* BiSnSbO6 in P312: r2SCAN max. principal κL (300 K, BTE, r2SCAN) 6.51 W/(m K)